Computed values

Formula & System & Theory & Remark & Result \\
\hline
amorphous Ga-Zn-O with Ga:Zn = 1:5 & O atom (bonded to 4 Zn at 1.95 to 2.08 Å) (the lower in coupling of 2 such), undefected host, quenched structure no. 4 & r²SCAN with semicore states & such values missed their lab check; a learned potential made the glass & quadrupole coupling C_Q of ¹⁷O -1.54 MHz \\
amorphous Ga-Zn-O with Ga:Zn = 2:1 & O atom (bonded to 1 Ga and 2 Zn; 3.91 Å from the defect) at an O vacancy holding one H (charge +1; as H on metal; the missing O was bonded to 2 Ga and 1 Zn; nearest metals Ga at 1.7 Å, Zn at 3.0 Å, Ga at 3.0 Å, Ga at 3.2 Å and Ga at 3.5 Å) & DFT-r2SCAN & such values missed their lab check; a learned potential made the glass; includes a lasting rearrangement of the glass; the sign means little, as η is near 1 & quadrupole coupling C_Q of ¹⁷O 3.94 MHz; field-gradient asymmetry η 0.95 \\
amorphous indium gallium zinc oxide with an atomic ratio of In:Ga:Zn = 2:1:2 & O atom (bonded to 3 In and 1 Zn; 3.08 Å from the defect) at an O vacancy holding one H (charge +1; as H on metal; the missing O was bonded to 2 In and 1 Ga; nearest metals In at 2.0 Å, Ga at 2.0 Å, In at 2.1 Å, Ga at 3.2 Å and Zn at 3.6 Å) & DFT-r2SCAN & such values missed their lab check; a learned potential made the glass; includes a lasting rearrangement of the glass & quadrupole coupling C_Q of ¹⁷O -1.34 MHz; field-gradient asymmetry η 0.48 \\
amorphous In-Ga-Zn oxide (In:Ga:Zn = 4:1:1) & O atom (bonded to 3 In and 1 Zn; 3.55 Å from the defect) at an O vacancy (charge +2; the missing O was bonded to 3 In and 1 Ga; nearest metals Ga at 2.3 Å, In at 2.6 Å, In at 2.6 Å, In at 2.6 Å and Zn at 2.7 Å) & LAK on r²SCAN geometries & such values missed their lab check; a learned potential made the glass & quadrupole coupling C_Q of ¹⁷O -1.85 MHz \\
amorphous Ga-Zn-O with Ga:Zn = 1:1 & O atom (bonded to 2 Ga and 1 Zn; 3.12 Å from the defect) at an O vacancy (charge +2; the missing O was bonded to 2 Ga and 1 Zn; nearest metals Ga at 2.7 Å, Ga at 3.2 Å, Ga at 3.3 Å, Zn at 3.4 Å and Ga at 3.5 Å) & HSE06 on r²SCAN geometries & such values missed their lab check; a learned potential made the glass; includes a lasting rearrangement of the glass & quadrupole coupling C_Q of ¹⁷O 4.57 MHz \\
amorphous indium gallium zinc oxide with an atomic ratio of In:Ga:Zn = 2:3:1 & O atom (bonded to 1 In, 2 Ga and 1 Zn; to 1 In and 3 Ga without the defect; 2.70 Å from the defect) at interstitial H (charge -1; as a hydroxyl; nearest metals In at 2.6 Å, Ga at 2.8 Å, In at 2.9 Å, Ga at 3.0 Å and In at 3.1 Å) & DFT-r2SCAN & such values missed their lab check; a learned potential made the glass; metals trap two of the electrons, and in HSE06 such forms are almost never as stable as charge +1; includes a lasting rearrangement of the glass & quadrupole coupling C_Q of ¹⁷O 5.63 MHz; field-gradient asymmetry η 0.49 \\
amorphous Ga-Zn-O with Ga:Zn = 5:1 & O atom (bonded to 3 Ga at 1.82 to 1.93 Å), undefected host, quenched structure no. 7 & LAK on r²SCAN geometries & such values missed their lab check; a learned potential made the glass & quadrupole coupling C_Q of ¹⁷O 5.95 MHz \\
amorphous indium gallium zinc oxide with an atomic ratio of In:Ga:Zn = 3:2:1 & O atom (bonded to 3 In; to 4 In without the defect; 3.14 Å from the defect) at interstitial H (charge -1; as a hydroxyl; nearest metals Ga at 2.5 Å, Ga at 2.6 Å, Ga at 2.6 Å, In at 2.8 Å and In at 2.8 Å) & DFT-r2SCAN & such values missed their lab check; a learned potential made the glass; it may ionize in a larger cell; metals trap two of the electrons, and in HSE06 such forms are almost never as stable as charge +1; includes a lasting rearrangement of the glass & quadrupole coupling C_Q of ¹⁷O 3.54 MHz; field-gradient asymmetry η 0.87 \\
amorphous indium gallium zinc oxide with an atomic ratio of In:Ga:Zn = 2:1:3 & O atom (neighbours Zn at 1.94 Å (which has 4 O), In at 2.04 Å (4 O), In at 2.10 Å (5 O); 3.88 Å from the defect) at interstitial H (charge -1; as H on metal; nearest metals Zn at 1.7 Å, In at 1.8 Å, Zn at 2.7 Å, Zn at 2.8 Å and Zn at 3.0 Å) & HSE06 on r²SCAN geometries & such values missed their lab check; a learned potential made the glass; usually not the lowest form at this charge; includes a lasting rearrangement of the glass; the sign means little, as η is near 1 & quadrupole coupling C_Q of ¹⁷O -4.33 MHz; field-gradient asymmetry η 0.94 \\
amorphous indium gallium zinc oxide with an atomic ratio of In:Ga:Zn = 1:2:1 & O atom (bonded to 2 In and 1 Ga; 3.03 Å from the defect) at interstitial H (charge -1; as H on metal; nearest metals Ga at 1.6 Å, In at 2.1 Å, Zn at 2.9 Å, Zn at 3.4 Å and Zn at 3.4 Å) & DFT-r2SCAN & such values missed their lab check; a learned potential made the glass; usually not the lowest form at this charge; includes a lasting rearrangement of the glass & quadrupole coupling C_Q of ¹⁷O 6.22 MHz; field-gradient asymmetry η 0.11 \\
amorphous indium gallium zinc oxide with an atomic ratio of In:Ga:Zn = 5:1:3 & O atom (bonded to 2 In and 2 Zn; 3.08 Å from the defect) at an O vacancy holding one H (charge -1; as H on metal; the missing O was bonded to 2 In, 1 Ga and 1 Zn; nearest metals Ga at 1.8 Å, In at 2.1 Å, In at 2.2 Å, Zn at 2.2 Å and In at 3.5 Å) & LAK on r²SCAN geometries & such values missed their lab check; a learned potential made the glass; it may ionize in a larger cell; metals trap two of the electrons, and in HSE06 such forms are almost never as stable as charge +1 & quadrupole coupling C_Q of ¹⁷O 0.72 MHz \\
amorphous indium gallium zinc oxide with an atomic ratio of In:Ga:Zn = 1:4:1 & O atom (bonded to 3 Ga and 1 Zn; 2.97 Å from the defect) at an O vacancy (charge 0; the missing O was bonded to 2 Ga; nearest metals Ga at 1.7 Å, Ga at 1.7 Å, Zn at 2.7 Å, Ga at 2.9 Å and Zn at 3.1 Å) & LAK on r²SCAN geometries & such values missed their lab check; a learned potential made the glass & quadrupole coupling C_Q of ¹⁷O -2.72 MHz \\
amorphous In-Zn-O with In:Zn = 1:2 & O atom (bonded to 2 In and 2 Zn; 2.96 Å from the defect) at interstitial H (charge -1; as H on metal; nearest metals Zn at 1.8 Å, In at 2.0 Å, Zn at 2.8 Å, Zn at 3.0 Å and In at 3.0 Å) & DFT-r2SCAN & such values missed their lab check; a learned potential made the glass; usually not the lowest form at this charge & quadrupole coupling C_Q of ¹⁷O 1.55 MHz; field-gradient asymmetry η 0.77 \\
amorphous Ga2O3 & O atom (bonded to 4 Ga; 3.52 Å from the defect) at an O vacancy holding one H (charge -1; as H on metal; the missing O was bonded to 3 Ga; nearest metals Ga at 1.7 Å, Ga at 1.7 Å, Ga at 2.0 Å, Ga at 3.3 Å and Ga at 3.3 Å) & LAK on r²SCAN geometries & such values missed their lab check; a learned potential made the glass; metals trap two of the electrons & quadrupole coupling C_Q of ¹⁷O 1.90 MHz \\
amorphous In-Zn oxide (In:Zn = 5:1) & O atom (bonded to 4 In; 3.87 Å from the defect) at interstitial H (charge +1; as a hydroxyl; nearest metals In at 2.7 Å, Zn at 2.7 Å, In at 2.8 Å, In at 2.9 Å and In at 3.2 Å) & DFT-r2SCAN & such values missed their lab check; a learned potential made the glass; includes a lasting rearrangement of the glass & quadrupole coupling C_Q of ¹⁷O 1.96 MHz; field-gradient asymmetry η 0.46 \\
amorphous Ga-Zn oxide (Ga:Zn = 1:2) & O atom (bonded to 3 Zn; 3.96 Å from the defect) at interstitial H (charge -1; as a hydroxyl; nearest metals Ga at 2.4 Å, Zn at 2.5 Å, Zn at 2.5 Å, Zn at 2.7 Å and Zn at 2.7 Å) & HSE06 on r²SCAN geometries & such values missed their lab check; a learned potential made the glass; metals trap two of the electrons, and in HSE06 such forms are almost never as stable as charge +1; includes a lasting rearrangement of the glass & quadrupole coupling C_Q of ¹⁷O 4.81 MHz \\
amorphous indium gallium zinc oxide with an atomic ratio of In:Ga:Zn = 1:3:6 & O atom (bonded to 1 Ga and 2 Zn; 3.00 Å from the defect) at an O vacancy (charge +2; the missing O was bonded to 1 Ga and 3 Zn; nearest metals Zn at 2.0 Å, Zn at 2.0 Å, Ga at 2.2 Å, Zn at 2.8 Å and Ga at 3.0 Å) & DFT-r2SCAN & such values missed their lab check; a learned potential made the glass; includes a lasting rearrangement of the glass; the sign means little, as η is near 1 & quadrupole coupling C_Q of ¹⁷O -4.21 MHz; field-gradient asymmetry η 0.92 \\
amorphous In-Zn-O with In:Zn = 2:1 & O atom (bonded to 2 In and 2 Zn; 3.56 Å from the defect) at interstitial H (charge -1; as H on metal; nearest metals In at 1.8 Å, In at 2.1 Å, In at 2.4 Å, Zn at 3.0 Å and Zn at 3.1 Å) & LAK on r²SCAN geometries & such values missed their lab check; a learned potential made the glass; usually not the lowest form at this charge & quadrupole coupling C_Q of ¹⁷O -2.22 MHz \\
amorphous In-Ga-O with In:Ga = 1:5 & O atom (bonded to 3 Ga at 1.82 to 1.90 Å) (the higher in coupling of 2 such), undefected host, quenched structure no. 4 & r²SCAN with semicore states & such values missed their lab check; a learned potential made the glass & quadrupole coupling C_Q of ¹⁷O 5.04 MHz \\
amorphous In-Ga-O with In:Ga = 1:1 & O atom (bonded to 1 In and 2 Ga at 1.84 to 2.20 Å), undefected host, quenched structure no. 6 & r²SCAN with semicore states & such values missed their lab check; a learned potential made the glass & quadrupole coupling C_Q of ¹⁷O -6.02 MHz \\
amorphous In-Ga-O with In:Ga = 2:1 & O atom (bonded to 3 In and 1 Ga; 2.79 Å from the defect) at an O vacancy holding one H (charge +1; as H on metal; the missing O was bonded to 2 In and 1 Ga; nearest metals Ga at 1.9 Å, In at 2.1 Å, In at 2.2 Å, In at 3.4 Å and In at 3.6 Å) & HSE06 on r²SCAN geometries & such values missed their lab check; a learned potential made the glass & quadrupole coupling C_Q of ¹⁷O -2.83 MHz \\
amorphous In-Ga-Zn oxide (In:Ga:Zn = 1:1:4) & O atom (bonded to 1 In and 3 Zn; 2.47 Å from the defect) at interstitial H (charge +1; as a hydroxyl; nearest metals Zn at 2.4 Å, Zn at 2.4 Å, Zn at 2.5 Å, Zn at 2.7 Å and In at 2.7 Å) & LAK on r²SCAN geometries & such values missed their lab check; a learned potential made the glass & quadrupole coupling C_Q of ¹⁷O 3.73 MHz \\
amorphous In-Zn-O with In:Zn = 1:1 & O atom (bonded to 2 In and 2 Zn; 3.82 Å from the defect) at interstitial H (charge +1; as a hydroxyl; nearest metals Zn at 2.5 Å, Zn at 2.5 Å, In at 2.6 Å, Zn at 2.9 Å and Zn at 2.9 Å) & LAK on r²SCAN geometries & such values missed their lab check; a learned potential made the glass & quadrupole coupling C_Q of ¹⁷O 1.67 MHz \\
amorphous In-Zn oxide (In:Zn = 1:5) & O atom (bonded to 4 Zn; 2.65 Å from the defect) at an O vacancy holding two H (charge 0; as two H on metals; the missing O was bonded to 4 Zn; nearest metals Zn at 1.9 Å, Zn at 1.9 Å, Zn at 2.3 Å, Zn at 2.4 Å and Zn at 3.1 Å) & LAK on r²SCAN geometries & such values missed their lab check; a learned potential made the glass & quadrupole coupling C_Q of ¹⁷O 2.02 MHz \\